Computed values

| formula | symmetry | system | theory | result |
|---|---|---|---|---|
| diindium trisulfide (In2S3) | R-3m, No. 166 | ultrathin sheet, 2-layer stack | PET-OMat-S+D3(BJ) (machine-learned potential) | cleaving energy 0.35 J m⁻² |
| GeSi7 | P-4m2, No. 115 | (001) biaxial strain, ε∥ = -3% | DFT (PBE) | unit-cell edge length a 3.780 Å; lattice parameter c 11.21 Å |